First-principles data

Crystal	System	Functional	Energy of the second-lowest electron configuration found relative to the lowest at r = 0.35 Å [eV]	Energy of the second-lowest electron configuration found relative to the lowest at r = 0.4 Å [eV]	Energy of the second-lowest electron configuration found relative to the lowest at r = 0.45 Å [eV]	Energy of the second-lowest electron configuration found relative to the lowest at r = 0.5 Å [eV]	Energy of the second-lowest electron configuration found relative to the lowest at r = 0.7 Å [eV]	Energy of the second-lowest electron configuration found relative to the lowest at r = 0.8 Å [eV]
vanadium–niobium neutral-atom pair in isolation	lowest electronic state found	scalar-relativistic r2SCAN	0.64	0.06	0.65	0.82	0.97	0.79